crystal, system, functional, remark, "O 1s core ionization energy (relative to the vacuum level of the surface with no adsorbate, calibrated using one experimental peak) [eV]", O 1s CLS relative to the substrate component [eV]
amorphous SiO2 with 4.1 OH per nm², "surface O atom (bonded to Si, and to Si of the adsorbate; 0.3 Å below the adsorbate-free surface's top heavy atom; one of 2 alike) beside the adsorbed product of the step O-H* + O-SiH2Me* → (O)2SiHMe* + H2 (earlier: SiH3Me binds at O-H and loses H as H2), coverage 0.69 per nm²", PBEsol ΔSCF on r2SCAN+rVV10 geometries, "its lab check passed, but had no case like this; one small patch, and a learned potential made the glass; the surface is metastable, as it has a lower form; the product may have lower forms", 538.18, 0.02
bare monoclinic HfO2(-111), "O atom (bonded to H and C, and to Hf of the surface; donating an H bond to O) of intact adsorbed CF3COOH, coverage 0.76 per nm²", HSE06 ΔSCF on r2SCAN+rVV10 geometries, "its lab check passed, but had no case like this; at best metastable, as a reacted form is lower; a bond of the surface opens", 538.10, 2.62